CsRbInBr₅ (space group Pmmm)
functional: HSE
remark: doubtful: the cell and its end members may not have kept one structure
formation energy referenced to the P4/mmm phases of Cs₂InBr₅ and Rb₂InBr₅: 0.110 meV atom⁻¹